Computed values

GGA-PBEsol predicts that zinc-blende AlAs (F-43m) (+1.6% biaxial strain in the (110) plane, other dimensions held) has a theoretical smallest direct gap of 1.576 eV. In experiments on unstrained AlAs (F-43m), the smallest direct gap is 3.0 eV (approximate). GGA-PBE gives Zr2GeSiO8 (Cmm2) a density of 5.213 g/cm³, a mean distance to the nearest neighbour of 1.890 Å, a lattice constant a of 6.507 Å, a lattice constant b of 6.558 Å, a lattice constant c of 6.138 Å and a mean distance from the Ge site to its 6 nearest neighbours of 1.951 Å. GGA-PBE gives Fe2Ti2Ba2As4O (I4/mmm) (biaxial ε_∥ = +2.4%, (001) plane) (remark: doubtful) a lattice constant a of 4.131 Å, a lattice constant c of 26.32 Å, a density of 5.898 g/cm³, a mean distance to the nearest neighbour of 2.534 Å, a shortest distance from O to its first shell of neighbours of 2.066 Å and a longest distance from O to its first shell of neighbours of 2.066 Å. Experiment gives unstrained Fe2Ti2Ba2As4O (intergrowth of BaFe2As2 and BaTi2As2O, I4/mmm) a = 4.028, c = 27.344 Å. GGA-PBEsol gives TaBaSbO6 (F-43m) a theoretical band gap of 2.6 eV. mBJ gives GeZr2TiO8 (Pmm2) (lattice fixed to that of HfZr2TiO8) (remark: doubtful) a hole mass (harmonic mean over directions) of 2.232 m_e. PW91 predicts that SnIn3Cu2Au2 (Pmm2) (biaxial ε_∥ = -0.5%, (001) plane) has a theoretical band gap of 0.0 eV. r2SCAN+rVV10 gives InGaSe2 (I4cm) a density of states within about 0.2 eV of the Fermi level of 0.093 states/eV per atom. GW (G0W0 from PBE) predicts that BaSrTi2O6 (P4/mmm) has a theoretical band gap of 3.1 eV. Measurements on Ba0.5Sr0.5TiO3 (alloy, Pm-3m) find an optical gap of 3.2 eV (film, spin-coated at 8000 rpm on Si(100), annealed 850 C, reflectance Tauc plot). PET-OMAD-S (machine-learned potential) predicts that SbNbTe4 (Imma) has a volume of 31 Å³ per atom. PBEsol+U gives ZrHfGe2O8 (I-4) (remark: doubtful) a hole mass (harmonic mean over directions) of 1.429 m_e. GGA-PBE predicts that Sn3C3Si2 (P3m1) has a formation energy of 0.3 eV per atom. GGA-PBE predicts that TiPb2SiO6 (Fm-3m) has an electron effective mass of 1.65 electron masses. GGA-PBE gives NbLaO4 (P-4m2) (remark: doubtful: it includes the strain energy of another functional's geometry) a formation energy of -2.7 eV per atom. EAM (force field) gives Al10MoW (P312) (remark: without LO-TO splitting) a highest zone-center phonon of 280 cm⁻¹. PET-MAD-S 1.6 (machine-learned potential) predicts that Zn3CdS2Te2 (Cmm2) (P2 site ordering) has a volume of 25 Å³ per atom. PET-MAD-S 1.6 (machine-learned potential) gives InGa2AlAs4 (Pm) a volume of 24 Å³ per atom. GGA-PBE gives Sb2O3 (Fdd2) (remark: doubtful) a mean distance to the nearest neighbour of 1.977 Å, a lattice constant a of 9.577 Å and a lattice constant b of 22.29 Å. PET-OMat-S (machine-learned potential) gives W2ScCuO8 (C2/c) a volume of 12 Å³ per atom. GGA-PBE predicts that Al3PAs2 (P3m1) (+0.5% biaxial strain in the (11-20) plane) has a lattice constant a of 4.011 Å, a lattice constant c of 19.69 Å, a density of 3.182 g/cm³, a mean distance to the nearest neighbour of 2.435 Å, a shortest distance from P to its first shell of neighbours of 2.394 Å and a longest distance from P to its first shell of neighbours of 2.435 Å. rSCAN predicts that CuAu-I AlGaAs2 (biaxial ε_∥ = -0.5%, (001) plane) has an electron effective mass of 0.16 electron masses. GGA-PBEsol predicts that Fe2GeS4 (Fd-3m) (+1.6% biaxial strain in the (001) plane) has a density of 4.586 g/cm³, a mean distance to the nearest neighbour of 2.266 Å, a shortest distance from S to its first shell of neighbours of 2.243 Å, a longest distance from S to its first shell of neighbours of 2.404 Å and a strain normal to the (001) plane of -1.522 %. GGA-PBEsol gives Ti4W2CN (P-3m1) a density of states within about 0.2 eV of the Fermi level of 0.877 states/eV per atom. GGA-PBE predicts that Ru2GeSi (P2_1/m) has a mean distance from the Ru site to its 10 nearest neighbours of 2.694 Å. GGA-PBEsol predicts that PbInSi (P6_3/mmc) (lattice fixed to that of LiPbSi) has a density of states within about 0.2 eV of the Fermi level of 0.450 states/eV per atom.